formula; system; theory; remark; result
AlH2(CH2CHCH2) adsorbed on Al-terminated Ni2Al3(10-11); -; rev-vdW-DF2; this method missed its lab check on binding energies; "harmonic Gibbs free energy of adsorption at 10 Pa and 200 °C -1.19 eV; harmonic Gibbs free energy of adsorption at 10 Pa and 300 °C -0.88 eV; harmonic Gibbs free energy of adsorption at 10 Pa and 400 °C -0.57 eV"
AlH2I on the (001) face of Al/Cu-terminated η2-CuAl in the b < c < a setting; -; optB88-vdW//rev-vdW-DF2; the same calculation in rev-vdW-DF2 missed its lab check on binding energies; "harmonic Gibbs free energy of adsorption at 10 Pa and 200 °C -0.88 eV; harmonic Gibbs free energy of adsorption at 10 Pa and 300 °C -0.62 eV; harmonic Gibbs free energy of adsorption at 10 Pa and 400 °C -0.35 eV"
AlH2(Me-amd) adsorbed on Al/Ni-terminated NiAl(110); Me-amd: N,N'-dimethylacetamidinate; RPBE//rev-vdW-DF2; the same calculation in rev-vdW-DF2 missed its lab check on binding energies; "harmonic Gibbs free energy of adsorption at 10 Pa and 200 °C -0.01 eV; harmonic Gibbs free energy of adsorption at 10 Pa and 300 °C 0.26 eV"